Compound, Symmetry, Functional, E_f [eV/atom]
molybdenum fluoride MoF3, Pm-3m, r2SCAN+U+rVV10, -2.74